r2SCAN shifted to the HSE06 gap run on MgZnO2 [P3m1] finished: n(E ⊥ c) at 589 nm = 1.86, c-axis refractive index at 589 nm = 1.92
r2SCAN shifted to the HSE06 gap run on dolomite-type barium titanium borate [R-3, rhombohedral] finished: n(E ⊥ c) at 589 nm = 1.98, c-axis refractive index at 589 nm = 1.84